Q: What does r2SCAN give for Li2NiSnO4 (space group I-4m2)?
A: The cell volume per atom is 9.5 Å³ per atom.

Q: What does HSE06 give for MgHgZn2Se4 (space group I-42m)?
A: The calculated E_g is 1.92 eV.

Q: What does PBEsol give for a (112)-oriented MgAlSi surface (space group Pnma)?
A: The specific surface energy is 0.82 J/m2.

Q: What does r2SCAN give for CaAuAs (space group P63/mmc)?
A: The bulk modulus K is 69 GPa.

Q: What does G0W0 with spin-orbit coupling give for NaInS2 (space group R-3m)?
A: The calculated E_g is 3.30 eV.
Experimentally, it has a band gap of 2.3 eV.

Task: estimate the r2SCAN result for PbZrO4 (space group Pnc2).
Answer: bulk modulus K 134 GPa

Task: estimate the the study of a defect (r2SCAN, against HSE06's band edges) result for a substitutional Be impurity at the B site (BeB) in AgBO2 (space group Cc).
Answer: defect formation enthalpy at mid-gap E_F under the growth conditions most favourable to the defect 0.04 eV and defect formation energy E_f (most stable site, E_F at mid-gap, growth conditions favoring the defect) 0.04 eV

Q: What does r2SCAN give for Pd7In3 (space group C2/m)?
A: The rigidity modulus is 49 GPa and the Young modulus is 133 GPa.